We ran HSE12s+SOC on a (0 0 1) slab of La2PtPd2 in Immm (4.0 Å thick film) and found that its mean density of states in a window of roughly ±0.2 eV centred on E_F is 0.785 states/eV per atom.